- Cu2InGaTe4 in I-42m, germanium incorporated on the gallium sublattice, 1 in 4: hybrid DFT (HSE06) (remark: doubtful: it includes the strain energy of another functional's geometry) energy of substitution 1.61 eV
- WTi2SiC4 in Pm, phosphorus incorporated on the carbon sublattice (next to 1 Si, 2 Ti and 1 W), 1 in 16: DFT-PBEsol energy of substitution -0.17 eV
- CuCo2As2O8 in P-1, antimony incorporated on the arsenic sublattice, 1 in 8: DFT-PBEsol (remark: doubtful: the cell isn't fully relaxed) energy of substitution 0.67 eV
- BaRh4O8 in R-3m, selenium incorporated on the oxygen sublattice (site 1 of 2), 1 in 16: r2SCAN+rVV10 energy of substitution 1.14 eV